## SiH2Cl2* dissociation into SiHCl2* and H* on Si-terminated Mo3Si(110) with 5.9 preadsorbed I atoms per nm², 1.35 nm² cell
harmonic transition-state theory on rev-vdW-DF2 results
remark: this method missed its lab check on clean surfaces' barriers; any barrier to entering the layer is left out
common logarithm of the reaction probability per surface collision from the gas phase at 300 °C, layer blocking not included: -10.6

## reaction Cu(P(CH3)3)(Cp)* → Cu(cyclo[CCHCHCHCH])(P(CH3)3)* + H* on Al-terminated θ-CuAl2(001) precovered with 6.0 C2H5 per nm², 1.83 nm² cell
harmonic transition-state theory on optB88-vdW//rev-vdW-DF2 results
remark: the same calculation in rev-vdW-DF2 missed its lab check on clean surfaces' barriers; the barrier may be too high, as the path starts above the reactants' lowest state; the surface itself rearranges; the layer rearranges into a higher form than its reference, and a lower one may exist; the search may have missed a lower arrangement of the layer; may be too fast, as any rise to the separated fragments isn't counted
common logarithm of the reaction probability per surface collision from the gas phase at 300 °C, layer blocking not included: -24.7